First-principles data

[PBEsol] TaCrGe (P-62m), (10-10) surface, 11.6 Å film: work function = 4.54 eV
[rVV10] Hf₂ZrSn₂S₁₀ (Cm, no. 8), two-dimensional crystal, layer number N = 1: mean electron effective mass = 0.75 electron masses
[HISS] Ca₂RhN₂ (I4/mmm, no. 139), neutral vacancy on the Ca sublattice, 25-atom host supercell (remark: doubtful: the cells may be in different spin or electronic states, so their differences needn't come from the stated change): density of states within about 0.4 eV of the Fermi level = 0.433 states/eV per atom
[r2SCAN] Rb₂NiSb₂ (Cmcm, no. 63) (remark: doubtful): hole mass (harmonic mean over directions) = 4.090 m_e
[HSE06] AgHg₂AlS₄ (I-42m, no. 121) (remark: doubtful): hole mass (harmonic mean over directions) = 0.688 m_e
[MACE-MPA-0 (machine-learned potential)] scandium niobate (C2/c, no. 15): bulk modulus = 142 GPa
[MS0] Cs₂ScAgF₆ (Fm-3m, no. 225), neutral vacancy on the Ag sublattice, 40-atom host supercell: net spin moment of the cell = 1 μB, largest spin moment on one atom = 0.252 μB
[r2SCAN+rVV10] BeGeN₂ (Pna2₁, no. 33), (010) facet, 11.8-Å-thick slab: surface energy = 2.37 J/m²